Simulation summary

Br trapped at a vacancy in W [Im-3m] (Br next to 14 W, including the vacancy's formation, Br taken from HBr with release of H2) was studied in r2SCAN meta-GGA (remark: not checked against measurements), where its solution energy without ZPE correction equals 5.51 eV and its zero-point-corrected energy of solution ΔE_sol equals 5.49 eV.
Cu on C's site in MoC [P-6m2] was studied in r2SCAN meta-GGA (remark: not checked against measurements), where its Cu impurity formation energy, referenced to bulk Cu and diamond equals 5.65 eV.